Simulation summary

Calculations on the reaction cyclo[CCCHCH(O)CHCH]* → CCHCH(O)CHCHC* on Ru(10-15) with optB88-vdW//rev-vdW-DF2 (remark: not checked against measurements) yield a ΔE_rxn (species adsorbed separately) of -0.12 eV.